DFT results

BrCa<sub>2</sub>Cl<sub>3</sub> (space group Pmn2<sub>1</sub>, no. 31) was studied in r2SCAN+rVV10, where its cell volume per atom equals 23.4 A^3/atom.

ScTaO4 (space group Pc) was studied in r²SCAN, where its cell volume per atom equals 10.8 A^3/atom.

MnPaSi<sub>2</sub> (space group Pnma, no. 62) was studied in r²SCAN, where its cell volume per atom equals 16.9 A^3/atom.

Within r²SCAN, MnNaTe<sub>2</sub> (space group Fd-3m, no. 227) is found to have a cell volume per atom of 26.8 A^3/atom.